Calculated properties

formula & symmetry & system & functional & remark & conduction band minimum below the vacuum level [eV] \\
\hline
AgCdInSe$_3$ (010) & Cm & film 8.5 angstroms in thickness & vdW-DF3-opt2 & - & 4.7 \\
rock-salt strontium sulfide (110) & Fm-3m & film 4.2 angstroms in thickness & MS2 & - & 1.7 \\
1T-hafnium diselenide & - & ultrathin sheet, number of layers: 2 & PBE0@PBE & - & 4.3 \\
Pb$_3$Sn$_2$STe$_4$ (11-20) & R3m & film 8.9 angstroms in thickness & HSE06 & - & 3.5 \\
MgZn$_2$Se$_3$ (100) & I-4m2 & film 6.1 angstroms in thickness & PBEsol & - & 3.7 \\
Ag$_2$SO$_3$ (silver sulfite) & P2$_1$/c & (001) surface, film 4.7 angstroms in thickness & HSE06 & - & 2.9 \\
MgCdS2 & Pna21 & (100) surface, 10.6 Å film & r2SCAN & - & 3.7 \\
SrFeO$_6$I (11-20) & P312 & film 7.8 angstroms in thickness & HSE06 & not the ground state & 5.5 \\